Computed values

According to r2SCAN+rVV10, a surface Ti atom (bonded to 5 N, and to In of the adsorbate; 0.1 Å below the adsorbate-free surface's top heavy atom) beside the adsorbed product of the step InMe3 → InMe2* + Me* on bare TiN(100) (coverage 0.86 per nm²) (remark: the product may have lower forms) has a shortest bond length Ti-N of 2.05 Å, a longest bond length Ti-N of 2.21 Å and a bond length Ti-In (to the adsorbate) of 2.79 Å.